Computed values

At the PBEsol on HSE06 geometries level, an O vacancy (charge -2; 1.8 Å into the monoclinic HfO2 from the interface; nearest its centre are Hf at 1.9 Å, Hf at 2.0 Å and Hf at 2.1 Å) in a stack of interface model of monoclinic HfO2(001) on a-SiO2 (remark: atoms' shifts narrowly missed their lab check; one small model of the interface) shows a defect-induced initial-state Hf 4f CLS of a single atom at 3.5 Å from the centre of the defect of -0.51 eV, a defect-induced initial-state O 1s binding-energy shift for one atom 3.6 Å from the defect center (3rd highest value among 3 site types at that distance) of -1.36 eV, a defect-induced O 1s BE shift without final-state effects (one atom 3.6 Å from the defect center, 2nd highest signed value of the 3 site types there) of -0.65 eV, a defect-induced O 1s core-level binding energy shift (initial-state approximation, single atom at 3.6 Å from the defect centre, highest-valued of 3 groups there) of -0.40 eV and a defect-induced initial-state Hf 4f CLS of a single atom at 3.7 Å from the centre of the defect of -1.00 eV.
According to PBEsol on r2SCAN geometries, interstitial O (2.0 Å into the monoclinic HfO2(010) from the electrode's outer plane; nearest its centre are O at 0.0 Å, Hf at 2.0 Å and Ti at 2.1 Å) in a stack of MIM structure with a monoclinic HfO2(010) dielectric, TiN(001) electrodes and 3.7 × 10¹⁴ cm⁻² of excess O (remark: atoms' shifts narrowly missed their lab check; one small model of the interface; includes a wider rearrangement of the stack) has a defect-induced initial-state Hf 4f CLS of a single atom at 2.0 Å from the centre of the defect of -0.43 eV, a defect-induced initial-state Ti 2p CLS of a single atom at 2.1 Å from the centre of the defect of 0.37 eV, a defect-induced initial-state Hf 4f CLS of a single atom at 2.2 Å from the centre of the defect of -0.49 eV, a defect-induced initial-state O 1s CLS of a single atom at 2.4 Å from the centre of the defect of -0.06 eV, a defect-induced initial-state N 1s CLS of a single atom at 2.5 Å from the centre of the defect of -0.06 eV and a defect-induced initial-state Ti 2p CLS of a single atom at 2.5 Å from the centre of the defect of 0.45 eV.